Formula; Case; Method; Remark; Reaction energy [eV]
a Si dangling bond (backed by three Si) near the interface of HfO2 on Si(001); 0.7 Å into the Si from interface 2, the lower (001) face of Si against HfO2, total charge 0, reaction: Si-H + NH3 → Si-NH2 + H2; RPBE; "one path at one site in one model; an end point may not be fully relaxed; the products have a lower arrangement; not checked against measurements"; 0.00